Na₄Cd₂CS₂ in P4/mmm, No. 123 by GGA-PBE → density 3.402 g/cm³, mean distance to the nearest neighbour 2.633 Å, lattice constant a 4.746 Å, lattice constant c 8.515 Å, mean distance from the Cd site to its 2 nearest neighbours 2.373 Å
MgZnSiO₄ in C2/m, No. 12, under uniaxial strain of -3% in the [010] direction by rigid-ion Morse (force field) → energy relative to the unstrained cell 2.484 meV/atom, uniaxial stress, positive in tension -2.655 GPa
ZrSSe, two-dimensional structure by r²SCAN (remark: doubtful) → ionization potential 6.13 eV
L12 Ni₃Fe by r2SCAN+rVV10 → density of states within about 0.2 eV of the Fermi level 0.575 states/eV per atom, mean Fermi velocity 3.896 10⁵ m/s, spin polarisation near the Fermi level -57.74 %, largest spin moment on one atom 3.105 μB [expt.: ordered moment 2.99 μB (Cu3Au type, for Fe, ordered state)]
SnMoS₄ in P6̄m2, No. 187 by r2SCAN+D3(BJ) → volume 20.1 Å³ per atom
Au₂BiScO₄ in P3̄m1, No. 164, (0001) in-plane biaxial strain of -0.75% by GGA-PBEsol → volume 15.4 Å³ per atom
Ge₄SSe₃ in P4/mmm, No. 123 by GGA-PBE → elastic constant C44 29.72 GPa, Poisson's ratio (Hill average) 0.199, longitudinal speed of sound in a polycrystal 4.772 km/s, transverse speed of sound in a polycrystal 2.926 km/s, elastic Debye temperature 341.9 K
HfNbGa₄ in Pmmm, No. 47 by PET-OMat-S (machine-learned potential) (remark: without LO-TO splitting) → top optical phonon 249 cm⁻¹